| formula | space group | system | functional | remark | result | experiment |
|---|---|---|---|---|---|---|
| ordered Hg₀.₂₅Mg₀.₇₅S₀.₅Se₀.₅ | P3m1 | - | DFT-PBEsol | - | volume per atom 25.0 Å³ per atom | - |
| W₂MoSi₆ | C2/m | (010)-plane biaxial strain: +1% | MACE-MPA-0 (machine-learned potential) | - | wavenumber of the lowest-lying optical phonon at the Brillouin zone centre (negative if imaginary) 116.1 cm⁻¹ | - |
| La₂FeScO₆ | P4/mmm | under 3 GPa pressure | DFT-PBEsol | - | magnetic moment per atom 0.23 μB/atom | - |
| ordered Ge₁.₅Si₁.₅N₄ | Pm | - | PET-MAD-S 1.6 (machine-learned potential) | - | volume per atom 11.3 Å³ per atom | - |
| ordered K₀.₅Na₀.₅MgAs | P4mm | (100)-plane biaxial strain: +1.5% | HSE03 | - | theoretical energy band gap 1.40 eV | - |
| RbCuAlN₂ | P4̄m2 | - | DFT-PBEsol | - | unit-cell parameter a 3.641 Å; lattice parameter c 6.231 Å; crystal density 4.100 g/cm³; average nearest-neighbour interatomic distance 2.171 Å; minimum first-shell coordination distance d_min of Cu 1.965 Å; largest Cu–ligand distance in the first coordination shell 1.965 Å | - |
| ordered In₀.₅Ga₀.₅As₀.₂₅Sb₀.₇₅ | Cm | - | PET-OMat-S+D3(BJ) (machine-learned potential) | - | Hill shear modulus 24.03 GPa; polycrystalline Young's modulus (Hill) 61.85 GPa; Poisson's ratio (Voigt–Reuss–Hill average) 0.287; hardness (Vickers, empirical estimate) 3.629 GPa; longitudinal sound velocity vl (polycrystalline) 3.801 km s⁻¹; isotropic aggregate VS 2.078 km s⁻¹ | - |
| RuO2 | P42/mnm | at 6 GPa | WC | without LO-TO splitting | highest-frequency Γ mode without LO–TO splitting 756 cm⁻¹ | RuO2 (rutile, P42/mnm) at ambient pressure: highest zone-centre phonon 716 cm⁻¹ (single crystal, B2g, highest of Raman-active modes only, Raman scattering) |
| aluminum niobate | P4̄m2 | - | SevenNet-0+D3(BJ) (machine-learned potential) | - | wavenumber of the lowest-lying optical phonon at the Brillouin zone centre (negative if imaginary) -112.7 cm⁻¹ | - |
| ordered Mg₀.₅Hg₀.₅Se | R3m | (101̄0)-plane biaxial strain: -1% | DFT (LDA) | - | lattice parameter c 20.28 Å; crystal density 5.995 g/cm³; average nearest-neighbour interatomic distance 2.563 Å; minimum first-shell coordination distance d_min of Hg 2.617 Å; largest Hg–ligand distance in the first coordination shell 2.629 Å; strain component in the direction normal to (101̄0) 1.117 % | - |
| LaMn₃Si₂ | P6/mmm | ferromagnetic order | WC | - | average DOS within approximately ±0.4 eV of the Fermi level 0.903 states/eV per atom; spin polarization near EF -30.04 %; maximum site-projected spin moment 1.856 Bohr magnetons | - |
| HfTaPd₂Si₄ | Pm | (100)-plane biaxial strain: +1% | DFT (LDA) | - | average DOS within approximately ±0.2 eV of the Fermi level 0.307 states/eV per atom | - |
| RuNi2Si6 | P-3m1 | - | rVV10 | - | formation energy per atom -0.22 eV/atom | - |
| Ag3Sb | Pmm2 | +1.6% uniaxial strain along [100] | SevenNet-l3i5 (machine-learned potential) | doubtful: it relaxed to a cell whose proportions differ from the given one's by over 8% | total energy per atom referenced to zero strain 0.159 meV per atom; uniaxial stress (tension positive) 0.148 GPa | - |
| bcc molybdenum | - | - | DFT-PBE | - | average DOS within approximately ±0.2 eV of the Fermi level 0.621 states/eV per atom; mean Fermi speed 7.919 10⁵ m/s; Hill shear modulus 121.2 GPa; polycrystalline Young's modulus (Hill) 315.7 GPa; second-order elastic constant C11 470.4 GPa; second-order elastic constant C12 163.0 GPa | shear modulus 122 GPa (bcc), Young's modulus 330 GPa (bcc, 293 K), C11 464.8 GPa (bcc, 298 K), C12 176 GPa (bcc, single crystal, 298 K) |
| Na₂AlBZrO₆ | R3m | - | MACE-MPA-0 (machine-learned potential) | - | volume per atom 13.0 Å³ per atom | - |